Crystal	Space group	Functional	B0 [GPa]
LiPN2	I-42d	r2SCAN	145
NaBeAsO4	I-4, No. 82	r2SCAN+rVV10	67